{"formula": "bare (10-10) surface of GaN", "case": "ordered monolayer of the carboxylic acid C11H5F17O2 (R-COOH → RCOO* + H*, R = 1H,1H,2H,2H-perfluorodecyl, H* on a surface anion), areal density 2.43 nm⁻², 2-molecule supercell", "xc": "rev-vdW-DF2", "remark": "this kind of calculation missed its lab check; such changes were mostly too negative", "change in work function on coating (the step in the vacuum level, with no band bending) [eV]": -0.07}
{"formula": "amorphous-phase SnO2", "case": "reaction Sn-O + NH3 → Sn-NH2 + H-O of one molecule with one Sn-O bond, attack at the Sn of one SnO5 unit, 2.07 Å bond taken as typical, leaving O shared by 3 Sn at 113° and 128° to this bond", "xc": "PBE0-D3(BJ) on r²SCAN+rVV10 geometries", "remark": "the same calculation in r2SCAN+rVV10 missed its lab check on reaction energies; a learned potential made the glass; other bonds change too; the search is unsure in glasses with a metal; the attacked bond doesn't fully break; includes a lasting rearrangement of the glass", "reaction energy (from the free gas and the empty glass, negative if favourable) [eV]": 1.45}
{"formula": "the first transition state in the aqueous cleavage of the Si-N bond of Si(NH2)F2-N(SiH3)2 (a cluster model of silicon nitride) by HF with HCl", "case": "3 further explicit waters, etchant at 1 mol/L, its parts already together, associative path; at this point: Si-F forms and H transfer", "xc": "B3LYP-D4/C-PCM", "Si-N distance (bond to the leaving group) [Å]": 1.680, "magnitude of the imaginary frequency [cm-1]": 148, "Si-F distance (forming bond) [Å]": 2.368, "angle between the forming bond and the bond to the leaving group [degrees]": 83}
{"formula": "reaction Ni(EtCp)* → Ni(cyclo[C(CHCH3)CHCHCHCH])* + H* on Al-terminated NiAl(100)", "xc": "RPBE//rev-vdW-DF2", "remark": "this method puts whole depositions too far uphill", "reaction energy (each species adsorbed separately) [eV]": 0.21}
{"formula": "Langmuir–Hinshelwood step acac(a) + HCOOH(a) → Hacac(a) + HCOO(a) over Pt(111)", "case": "Hacac: acetylacetone (enol), acac: acetylacetonate", "xc": "harmonic transition-state theory on r²SCAN+rVV10//rev-vdW-DF2", "remark": "the same calculation in rev-vdW-DF2 missed its lab check on barriers", "log10 of the forward rate constant in s⁻¹ (200 °C, per site at unit coverages)": 12.3, "log10 of the forward rate constant in s⁻¹ (300 °C, per site at unit coverages)": 12.3, "log10 of the forward rate constant in s⁻¹ (400 °C, per site at unit coverages)": 12.3, "log10 of the backward rate constant in s⁻¹ (300 °C, per site at unit coverages)": 9.5}
{"formula": "loss of one O atom from adsorbed HCOOH to the Rh(211) surface, leaving CHOH* and O*, at a CH2CHCH2 precoverage of 2.8 per nm²", "case": "slab area 1.07 × 10⁻¹⁴ cm² per cell", "xc": "rev-vdW-DF2", "remark": "the barrier may be too high, as the path starts above the reactants' lowest state; the layer rearranges into a higher form than its reference, and a lower one may exist", "O-C distance in the transition state (breaking bond) [Å]": 2.01, "magnitude of the transition state's imaginary frequency (rigid slab) [cm-1]": 358, "net Bader charge on the adsorbate in the transition state [e]": -0.66, "zero-point correction to the forward barrier [eV]": -0.05}
{"formula": "vapor-phase protolysis SnCl2 + HN(CH3)2 -> Sn(N(CH3)2)Cl + HCl", "xc": "collision-limit rate theory on PBE0-D3(BJ)//ωB97X-D3(BJ)", "remark": "the same calculation in ωB97M-V missed its lab check on rates; no saddle was found, and the real rate may be far lower", "log10 of an upper bound on the rate constant in cm³ molecule⁻¹ s⁻¹ (100 °C, high-pressure limit)": -20.9, "log10 of an upper bound on the rate constant in cm³ molecule⁻¹ s⁻¹ (200 °C, high-pressure limit)": -18.7, "log10 of an upper bound on the rate constant in cm³ molecule⁻¹ s⁻¹ (300 °C, high-pressure limit)": -17.2, "log10 of an upper bound on the rate constant in cm³ molecule⁻¹ s⁻¹ (400 °C, high-pressure limit)": -16.2}
{"formula": "monoclinic ZrO2", "case": "C_i center, net magnetization 1 μB (q = -1), 0 μB (q = -2), metastable geometry for q = -1", "xc": "r²SCAN", "remark": "one charge is never the lowest (negative U); the host also self-traps holes; such energies were too low in their lab check", "vertical emission energy if radiative (hole capture at charge -2) [eV]": 1.51, "vertical photoionization energy (hole release from charge -1) [eV]": 3.52}